Task: estimate the r²SCAN with a full core hole result for an O atom (neighbours Zn at 1.88 Å (which has 4 O), In at 2.13 Å (5 O), In at 2.26 Å (6 O), In at 2.48 Å (6 O)) in In-Ga-Zn oxide (amorphous, 1:1:2 metal atomic ratio) (undefected host, quenched structure no. 2, broadening width 1 eV, energies corrected to reproduce the experimental peak in ZnO) (remark: such values missed their lab check; a learned potential made the glass).
Answer: onset of the O K-edge absorption (where the cross-section reaches 0.25 Mb) 531.24 eV, centroid of the O K-edge absorption (over 528 to 548 eV) 538.37 eV, peak energy of the O K-edge absorption (1st of 4 peaks) 533.0 eV, peak energy of the O K-edge absorption (2nd of 4 peaks) 538.8 eV, peak energy of the O K-edge absorption (3rd of 4 peaks) 542.0 eV and peak energy of the O K-edge absorption (4th of 4 peaks) 545.6 eV

Q: What does LAK on r²SCAN geometries give for an O atom (bonded to 1 In, 1 Ga and 1 Zn; 3.00 Å from the defect) at an O vacancy (charge 0; the missing O was bonded to 2 In and 1 Ga; nearest metals Ga at 1.6 Å, In at 1.7 Å, In at 2.2 Å, Zn at 2.7 Å and Ga at 2.7 Å) in amorphous In-Ga-Zn oxide (In:Ga:Zn = 1:3:2) (remark: such values missed their lab check; a learned potential made the glass)?
A: The quadrupole coupling C_Q of ¹⁷O is 3.22 MHz.

Q: What does r²SCAN ΔSCF on r²SCAN+rVV10 geometries give for an S atom (in C2H5S; bonded to C, and to 2 La of the surface; accepting an H bond from O) of the adsorbed product of the step OH* + EtSH → SEt* + H2O on hydroxyl-terminated hexagonal La2O3(0001) with a surface OH density of 10.0 nm⁻² (coverage = 0.83/nm2) (remark: its lab check passed, but had no case like this; one of several forms of this termination; the surface is metastable, as it has a lower form; the product may have lower forms; a little less sure, as it converged slowly)?
A: The core-level S 2p3/2 binding energy (from the vacuum level of the adsorbate-free surface, calibrated to one measured line) is 165.02 eV.

Task: estimate the scalar-relativistic Hartree-Fock result for a free pair of neutral sulfur and nickel atoms (lowest-energy state found, zero impact parameter, as a function of c.m. collision energy) (remark: not checked against measurements).
Answer: distance of closest approach (at 1 eV) 1.793 Å, distance of closest approach (at 3 eV) 1.644 Å, distance of closest approach (at 10 eV) 1.412 Å, distance of closest approach (at 30 eV) 1.155 Å, distance of closest approach (at 100 eV) 0.886 Å and distance of closest approach (at 300 eV) 0.687 Å

Q: What does transition-state theory on r²SCAN+rVV10 give for the etch step (*Si)2GeF2 + HF(g) → (*Si)GeF3 + *SiH (HF breaking the Ge-Si back bond; once the site has reacted with 1 F2) on Si0.5Ge0.5(100)-(2×1), with one F on each dimer atom (at a site where one Ge atom starts bonded to F at 1.72, F at 1.77, Si at 2.39, Si at 2.40 Å, 1.22 nm² cell) (remark: this method missed its lab check on barriers; one random arrangement of the alloy)?
A: The log10 of the rate of crossing the barrier in s⁻¹ (from the gas at 1 Torr, per free site, 25 °C) is -18.6, the log10 of the rate of crossing the barrier in s⁻¹ (from the gas at 1 Torr, per free site, 250 °C) is -9.4, the log10 of the rate of crossing the barrier in s⁻¹ (from the gas at 1 Torr, per free site, 600 °C) is -4.4, the log10 of the rate constant of crossing the barrier in s⁻¹ (from the adsorbed state, 25 °C) is -17.2, the log10 of the rate constant of crossing the barrier in s⁻¹ (from the adsorbed state, 250 °C) is -4.4 and the log10 of the rate constant of crossing the barrier in s⁻¹ (from the adsorbed state, 600 °C) is 2.5.

Task: estimate the optB86b-vdW result for trilayer MoS2–WS2–WS2 stacked AbA–CaC–AbA from the bottom up (sites labeled bottom to top, uppercase for anions and lowercase for cations, strained to the same lattice parameter) (remark: not checked against measurements).
Answer: valence band maximum relative to the vacuum above -5.453 eV and conduction band minimum relative to the vacuum above -4.345 eV

Task: estimate the detailed balance with unit sticking on optB88-vdW//rev-vdW-DF2 result for CH3OH(ads) on Mo(110) (remark: the same calculation in rev-vdW-DF2 missed its lab check on binding energies).
Answer: log10 of the desorption rate constant in s⁻¹ (200 °C) 7.4, log10 of the desorption rate constant in s⁻¹ (300 °C) 8.8 and log10 of the desorption rate constant in s⁻¹ (400 °C) 9.8

Task: estimate the ωB97M-V//ωB97X-D3(BJ) result for gaseous V(O)H⁺ (cation of: hydridooxovanadium).
Answer: ground-state spin multiplicity 2

Q: What does B2GP-PLYP-D3(BJ)//ωB97X-D3(BJ) give for the gas-phase electron–RhS2 collision process yielding the RhS⁺ fragment ion, a neutral S atom and 2 free electrons (remark: not checked against measurements; a ground state's spin is unsure; a species has a lower, rearranged form)?
A: The thermochemical threshold energy at 0 K is 11.94 eV.

Task: estimate the RPBE result for pseudomorphic Rh/Au(100) (remark: the same calculation in r2SCAN+rVV10 missed its lab check on wetting).
Answer: energy per atom to add monolayer 1 from the unstrained bulk metal (negative if it wets) 1.21 eV, energy per atom to add monolayer 2 from the unstrained bulk metal -0.09 eV, energy per atom to add monolayer 3 from the unstrained bulk metal 0.19 eV, change in surface energy from the first monolayer, against the bulk metal 2.20 J/m², binding energy per atom of the first monolayer against free atoms (positive if bound) 3.78 eV and energy per atom to bury the first monolayer under the substrate's top layer -0.68 eV

Q: What does r²SCAN give for a defect pair of oxygen in an interstitial position and titanium at the silicon position in 4H-SiC (4H polytype, charge -2, Cs symmetry, atom: the defect's O, with 3 Si and 1 Ti as neighbours)?
A: The on-site force constant (stiffest axis, with all other atoms held) is 27.1 eV/Å², the on-site force constant (middle axis, with all other atoms held) is 21.7 eV/Å² and the on-site force constant (softest axis, with all other atoms held) is 19.5 eV/Å².

Q: What does scalar-relativistic r²SCAN give for a free pair of neutral germanium and rubidium atoms (lowest electronic state identified)?
A: The highest occupied orbital energy (0.3 Å apart) is -2.99 eV, the highest occupied orbital energy (0.35 Å apart) is -3.57 eV, the highest occupied orbital energy (0.4 Å apart) is -2.24 eV, the highest occupied orbital energy (0.45 Å apart) is -2.33 eV, the highest occupied orbital energy (0.5 Å apart) is -3.97 eV and the highest occupied orbital energy (0.6 Å apart) is -3.84 eV.

Task: estimate the ωB97X-D3(BJ) result for gaseous GaH3(CO)⁺ (doublet, cation of: carbonyltrihydridogallium).
Answer: largest H-Ga-H angle 141 degrees

Task: estimate the r²SCAN+rVV10 result for a regular Ga-O bond near the interface of amorphous Al2O3 on amorphous InGa3Zn2O8 (1.3 Å into the amorphous Al2O3 from interface 1, total charge 0, reaction: among the atoms of Ga-O + H2, a step that breaks H-H and forms O-H and Al-H) (remark: one path at one site in one model; not checked against measurements).
Answer: reaction energy (final less initial state) 0.92 eV

Task: estimate the r²SCAN result for an H atom (of a hydroxyl; nearest O at 0.972 and 2.46 Å; its O has In at 2.21 Å (which has 5 O), In at 2.22 Å (5 O), In at 2.28 Å (5 O)) at an O vacancy holding two H (charge +2; as one H on metal and a hydroxyl; the missing O was bonded to 4 In; nearest metals In at 2.1 Å, In at 2.5 Å, In at 2.8 Å, In at 2.9 Å and In at 3.5 Å) in glassy In2O3 (remark: such values missed their lab check, which had only other elements; a learned potential made the glass).
Answer: quadrupole coupling C_Q of ²H 0.283 MHz and field-gradient asymmetry η 0.01

Task: estimate the DD-RSH-CAM result for tin at the selenium position in alpha-GeSe.
Answer: distance from the Sn atom to its nearest neighbour, Ge (charge 0) 2.69 Å, displacement of the Sn atom from the lattice site (charge 0) 0.09 Å, distance from the Sn atom to its nearest neighbour, Ge (charge -1) 2.69 Å, displacement of the Sn atom from the lattice site (charge -1) 0.14 Å, distance from the Sn atom to its nearest neighbour, Ge (charge -2) 2.67 Å and displacement of the Sn atom from the lattice site (charge -2) 0.06 Å